Q: What does r2SCAN+rVV10 give for a surface In atom (bonded to 3 P, and to N of the adsorbate; 0.3 Å below the adsorbate-free surface's top heavy atom) beside intact adsorbed SiMe2(NMe2)2 on clean InP(110) surface (coverage = 0.68/nm2)?
A: The In-P bond length (min) is 2.53 Å, the distance from In to its farthest bonded P neighbor is 2.61 Å and the indium–nitrogen bond distance to the adsorbate is 2.38 Å.